Calculated properties

Ge$_2$IrNi$_9$ (P4/mmm, tetragonal) / r2SCAN meta-GGA / spontaneous magnetization: 0.38 T / spin polarization at the Fermi level: -50 %
Mg$_2$NiO$_6$Sb (P2$_1$/m, monoclinic) / r²SCAN+U / spontaneous magnetization: 0.12 T
CuScTiZn (F$\bar{4}$3m, cubic) / r2SCAN meta-GGA / spontaneous magnetization: 0.26 T / spin polarization at the Fermi level: -4 %
Y2Ni16Zn (R3m) / r2SCAN meta-GGA / spontaneous magnetization: 0.36 T / spin polarization at the Fermi level: -70 %
Pd9Cu2Ag (P4/mmm) / r2SCAN meta-GGA / spontaneous magnetization: 0.049 T / spin polarization at the Fermi level: -6 %
EuFrO$_8$W$_2$ (C2/c, monoclinic) / r²SCAN+U / spontaneous magnetization: 0.41 T
Co$_2$MnO$_{24}$P$_6$V$_3$ (P1, triclinic) / r²SCAN+U / spontaneous magnetization: 0.38 T
Bi$_{15}$CaO$_{48}$Ti$_{12}$ (P1, triclinic) / r2SCAN meta-GGA / spontaneous magnetization: 0.012 T